{"compound": "m-hafnium dioxide", "system": "Sc(Hf)-Liᵢ", "method": "HSE06", "remark": "some electrons of Sc_Hf–Li_i(-1) may be the host's own", "net spin moment (charge -1) [μB]": 1}
{"compound": "β-Ga2O3", "space_group": "C2/m", "system": "(001) surface, ending in O over Ga, from the bulk band edges", "method": "r2SCAN", "electron affinity [eV]": 5.3, "expt.": "Ga2O3 (C2/m): electron affinity = 4 eV (approximate)"}
{"compound": "MgSO₄ (anhydrous magnesium sulfate)", "space_group": "Cmcm, no. 63", "system": "Cl(O), site 8g at 0.23 0.46 0.25", "method": "r2SCAN with HSE06 band edges", "unpaired electrons (charge +1)": 0.00, "unpaired electrons (charge 0)": 1, "unpaired electrons (charge -1)": 0.00}
{"compound": "wadeite-type Rb₂SnSi₃O₉", "system": "pair of Si_Sn and Sn_Si antisite defects, charge: 0", "method": "r2SCAN", "energy to exchange two nearby atoms [eV]": 2.79}
{"compound": "GeSb₂Te₄ (GST-124)", "space_group": "R3m, no. 160", "method": "r2SCAN+rVV10", "exfoliation energy [meV/Å²]": 21.0, "exfoliation energy [meV/atom]": 47, "layer step in vacuum level [eV]": 0.54, "layer thickness between outermost nuclei [Å]": 11.07}
{"compound": "K₂Ag₄S₃", "space_group": "C2/m, no. 12", "system": "Kᵢ, in the growth that favours it most", "method": "r2SCAN with HSE06 band edges", "formation energy with Fermi level in mid gap [eV]": 1.52}
{"compound": "HfZrO₄ (hafnium zirconate)", "space_group": "Pc, no. 7", "system": "Ta(Hf)-Va(Hf), an ordered alloy", "method": "HSE06", "remark": "Ta_Hf–v_Hf(-5) may not be converged; v_Hf can rearrange into a lower defect", "binding energy (positive if they attract) (Ta_Hf(-1) + v_Hf(-4) → Ta_Hf–v_Hf(-5)) [eV]": -0.17}
{"compound": "ScSbSe₃", "space_group": "R3m, no. 160", "system": "Mg(Sc), in the growth that favours it most", "method": "r2SCAN+rVV10 with HSE06 band edges", "formation energy with Fermi level at valence band top (charge 0) [eV]": 0.41, "formation energy with Fermi level at valence band top (charge -1) [eV]": 0.41}
{"compound": "ZnO (zinc monoxide)", "system": "Li(Zn)-Mg(Zn)", "method": "PBE0", "remark": "a level of Li_Zn(0) may be missing; Li_Zn probably holds its hole too weakly here", "binding energy (positive if they attract) (Li_Zn(0) + Mg_Zn(0) → Li_Zn–Mg_Zn(0)) [eV]": 0.00}
{"compound": "Ti2Bi", "space_group": "I4/mmm", "system": "(101) surface, ending in half a plane of Bi over Ti", "method": "r2SCAN", "work function [eV]": 4.0}
{"compound": "NdCuS₂", "space_group": "P2₁/c, no. 14", "system": "Ndᵢ, in the growth that favours it most", "method": "r2SCAN with HSE06 band edges", "remark": "further charges may be stable", "formation energy with Fermi level at valence band top (charge +3) [eV]": 1.15, "formation energy with Fermi level at valence band top (charge +2) [eV]": 2.62, "formation energy with Fermi level at valence band top (charge +1) [eV]": 4.25, "formation energy with Fermi level at valence band top (charge 0) [eV]": 6.30}
{"compound": "FeSbO2F2", "space_group": "C2/c", "method": "r2SCAN+U", "computed least direct gap [eV]": 1.62, "computed band gap with spin-orbit coupling [eV]": 1.58}
{"compound": "NaErO₂", "space_group": "C2/c, no. 15", "system": "Mg(Er), site 4e at 0 0.31 0.25, in the growth that favours it most", "method": "r2SCAN with HSE06 band edges", "remark": "further charges may be stable", "formation energy with Fermi level at valence band top (charge +1) [eV]": 1.40, "formation energy with Fermi level at valence band top (charge 0) [eV]": 1.26, "formation energy with Fermi level at valence band top (charge -1) [eV]": 2.44}
{"compound": "Cu2HgIn2S5", "space_group": "Cm", "system": "N on S's site, site 2a at 0.29 0 0.53, in the growth that favours it most", "method": "r2SCAN with HSE06 band edges", "formation energy with Fermi level at valence band top (charge 0) [eV]": 3.35, "formation energy with Fermi level at valence band top (charge -1) [eV]": 3.38}
{"compound": "Y₂NiRu", "space_group": "P4/mmm, no. 123", "system": "(0 0 1) surface, top layer a half layer of Ni, then Y", "method": "r2SCAN", "outer atoms move out from slab middle (Ni) [Å]": -0.43}
{"compound": "CoTa2Se6", "space_group": "P-1", "method": "r2SCAN+rVV10", "sizes of spin moments (with spin-orbit coupling, Co) [μB]": 1.18, "net spin moment (with spin-orbit coupling) [μB per formula unit]": 0.79}